DFT results

Sc6Ge2Te3Se (space group C2/m) by DFT-r2SCAN -> permittivity at 633 nm (ε1) 5.4, permittivity at 633 nm (ε2) 13
Ni2AsTe (space group P-6m2) by DFT-r2SCAN -> permittivity at 633 nm (ε1) -10, permittivity at 633 nm (ε2) 14
Ba2AuGa (space group R3m) by r²SCAN+rVV10 -> permittivity at 633 nm (ε1) -7.8, permittivity at 633 nm (ε2) 10
A15 Ti3Ir (space group Pm-3n) by DFT-r2SCAN -> permittivity at 633 nm (ε1) -6.6, permittivity at 633 nm (ε2) 33
LiTlTeSe3 (space group Cmcm) by r²SCAN+rVV10 -> permittivity at 633 nm (ε1) 13, permittivity at 633 nm (ε2) 24
ScHf3Ir2 (space group Pmc21) by DFT-r2SCAN -> permittivity at 633 nm (ε1) 7.1, permittivity at 633 nm (ε2) 18
Sr2Rh2ZnGa (space group Ibam) by DFT-r2SCAN -> permittivity at 633 nm (ε1) -7.5, permittivity at 633 nm (ε2) 18
Mg5Ga3 (space group Cmmm) by DFT-r2SCAN -> permittivity at 633 nm (ε1) -26, permittivity at 633 nm (ε2) 27